DFT results

Compound  Space group  System  Theory  Remark  Result
zincblende gallium phosphide  F-43m, No. 216  oxygen-nitrogen pair (O_{P}–N_{P}), charge -1, atom: N with 4 Ga at 2.01 to 2.08 Å, part of the defect  r2SCAN ΔSCF  such values missed their lab check; one k-point can split like atoms by about 0.3 eV  N 1s XPS chemical shift vs. N on the P site (q = 0) -0.55 eV; initial-state term of ΔEB(N 1s) (reference: N on the P site, defect charge 0) -0.56 eV; final-state relaxation contribution to the N 1s BE shift (reference: N on the P sublattice at charge 0) 0.01 eV
α-cristobalite SiO₂(101) surface with 4.9 single silanol groups per nm²  -  N atom (in C7H13N2Zr; bonded to 2 C and Zr) of the adsorbed product of the step O-Zr(C5H5)(NMe2)2* + NH3 → O-Zr(C5H5)(NH2)(NMe2)* + HNMe2 (earlier: ZrCp(NMe2)3 binds at O-H and loses NMe2 as HNMe2), adsorbed at a surface density of 0.61 × 10¹⁴ per cm²  r2SCAN ΔSCF on r2SCAN+rVV10 geometries  not checked against measurements; the product may have lower forms  core-electron binding-energy shift, N 1s, relative to N bonded to 2 C and Zr in ZrCp(NMe2)3 gas, averaged over 3 such sites 0.68 eV; initial-state part of the N 1s shift (relative to N bonded to 2 C and Zr in gaseous ZrCp(NMe2)3, a mean over 3 such atoms) 1.19 eV; final-state (screening) part of the N 1s shift (relative to N bonded to 2 C and Zr in gaseous ZrCp(NMe2)3, a mean over 3 such atoms) -0.51 eV
clean Rh(111) surface  -  N atom (in C2H5N; bonded to 2 C, and to 2 Rh of the surface) of the adsorbed product of the step NMe2* → MeN=CH2* + H* (earlier: NMe2 is adsorbed alone), adsorbed at a surface density of 1.01 × 10¹⁴ per cm²  PBEsol ΔSCF on r2SCAN+rVV10 geometries  not checked against measurements; the product may have lower forms  core-level N 1s binding-energy shift (relative to N bonded to H and 2 C in gaseous HNMe2, after adding the adsorbate-free surface's work function) -1.15 eV
beta-silicon nitride  P6₃/m, No. 176  vacancy-hafnium pair (Va_{N}–Hf_{Si}), charge -3, on the N site with 3 Si at 1.73 to 1.74 Å, atom: N with 2 Si at 1.65 to 1.67 Å and 1 Hf at 2.05 Å, 2.1 Å from the defect  HSE06 ΔSCF on r2SCAN geometries  such values missed their lab check  N 1s binding energy shift with respect to the corresponding site in the pristine bulk -2.84 eV; ΔEB(N 1s) relative to the perfect-crystal N site average -3.14 eV